Calculated properties

With rev-vdW-DF2//r2SCAN+rVV10, we obtain for the reaction Ru(EtCp)2 → C14H17Ru* + H* (by C-H scission; Ru(EtCp)2 = bis(ethylcyclopentadienyl)ruthenium) at a full inhibitor layer of (dimethylamino)trimethylsilane (bound by SiMe3(NMe2) → SiC5H14N* + ½ H2; 1.9 per nm²), less one molecule per cell, on Ru(0001) (clean surface) (cell footprint 1.57 nm²) (remark: not checked against measurements) an energy of the adsorbed products relative to the separated reactants of -0.99 eV.

With rev-vdW-DF2, we obtain for decomposition of surface-bound CCCC to surface CCC and a C adatom on Si-terminated tetragonal WSi2(112) (remark: not checked against measurements; the surface itself rearranges) an energy of reaction with all species adsorbed separately of 0.29 eV.